evGW@r2SCAN run on HgGa2Se2 [C2/m] finished: calculated band gap = 2.04 eV
HSE06 run on PtK2S2 [Cmc21, orthorhombic], pressure: 2 GPa finished: calculated band gap = 2.50 eV
r²SCAN run on hcp iridium, +1.2% (11-20) biaxial strain finished: calculated band gap = 0.00 eV; vs experiment: unstrained Ir (phase not stated): band gap 0 eV (metallic, no gap)
HSE06+D3(BJ) run on AlBi3Te6 [R3m, rhombohedral] finished: calculated band gap = 0.41 eV
PBEsol+DMFT run on InCuNi [F-43m, cubic] finished: calculated band gap = 0.00 eV
HSE06 run on CaCdRuZn3 [R3m] finished: calculated band gap = 0.00 eV
HISS+SOC run on Pt3HfS8 [P-3m1, trigonal], -3% (0001) biaxial strain finished: calculated band gap = 1.43 eV
r²SCAN run on NbRb4O4 [C2/m, monoclinic] finished: calculated band gap = 0.00 eV
r²SCAN run on Zn3AlRu6Ta2 [I4mm, tetragonal] finished: calculated band gap = 0.00 eV
PBEsol+D3 run on Ga2AgAsSe2 [I-4m2, tetragonal] finished: calculated band gap = 0.00 eV
HSE12s run on Al4PSb3 [P-4m2, tetragonal], same cell size and shape as Ga4PSb3 finished: calculated band gap = 1.38 eV
LDA (VWN) run on PbSrCl4 [P4/mmm, tetragonal] finished: calculated band gap = 3.04 eV